DFT results

Q: What does DFT-HSE06 give for Cs3CoFeO5 (Pm)?
A: The Heyd–Scuseria–Ernzerhof (HSE06) energy gap E_g is 2.32 eV.

Task: estimate the DFT-HSE06 result for Ca2CoFeO6 (P2_1/c).
Answer: Heyd–Scuseria–Ernzerhof (HSE06) energy gap E_g 0.54 eV